formula, symmetry, system, theory, remark, formation energy [eV/atom], expt.
Tm₃PbB, #221, -, PET-OMat-S (machine-learned potential), -, -0.43, -
Cd₂SnMgO₄, #44, -, DFT-HSE06, doubtful: it includes the strain energy of another functional's geometry, -1.26, -
InGaCl₆, #5, -, rev-vdW-DF2, -, -1.23, -
MgCePd₂P₂, #164, -, RPA@r²SCAN, -, -1.05, -
NpSi₃, #123, -, GAM, -, -1.09, -
Ti₄V₅, #139, -, DFT-r2SCAN, -, 0.09, -
YTiTa₂O₈, #3, -, DFT-r2SCAN, -, -3.35, -
Ba2Pt3CuSn4, P-4m2, -, DFT (LDA), -, -0.69, -
Y₆Rh₂Al₅InGe₄, #38, -, DFT-PBEsol, -, -0.90, -
FePdNi, #12, -, DFT-PBEsol, -, -0.03, -
C2H8BrN, C2/m, -, r²SCAN+D3(BJ), -, -0.36, -
MgSnS₂, #47, -, DFT (LDA), doubtful: it includes the strain energy of another functional's geometry, -0.93, -
Zn₃STe₂, #44, -, DFT-PBEsol, -, -0.50, -
PtS, F-43m, -, PET-OMat-S (machine-learned potential), -, 0.01, "PtS (tetragonal, P42/mmc): formation enthalpy = -82 kJ/mol"
MgCoPb, P4/nmm, -, DFT-HSE06, -, 0.24, -
MgMn₄Ga₃, #166, -, DFT-r2SCAN, -, -0.14, -
CeIrAl₄Ge₂, #123, -, DFT-r2SCAN, -, -0.69, -
BiVF₆, #148, -, RPA@PBEsol, doubtful: it includes the strain energy of another functional's geometry, -2.67, -
In5Sn2, C2/m, -, SG4, doubtful: it includes the strain energy of another functional's geometry, -0.03, -
MgGa2Se3Te, P1, P1 order with 42% unlike pairs, PET-OMat-S (machine-learned potential), -, -0.70, -
HfMnIrSn, F-43m, -, DFT-PBEsol, -, -0.44, -
Ti₅Ir, #12, -, DFT-PBEsol, -, -0.35, -
ScBN₂, #160, -, RPA@r²SCAN, -, -0.66, -
La4PtZn2Pd, Pmm2, -, AM05, doubtful: it includes the strain energy of another functional's geometry, -0.56, -